Computed values

At the an optimally tuned hybrid (PBE-based) level, SrZn$_{2}$N$_{2}$ (#164) shows a tuned fraction of short-range exact exchange of 15.8 % and a spatial spread of the Wannier orbital on which the hybrid functional is tuned of 2.63 Å².
At the r²SCAN level, the (101) surface of L10 CoNi (P4/mmm) shows an E$_{vac}$ − E$_{F}$ of 5.0 eV.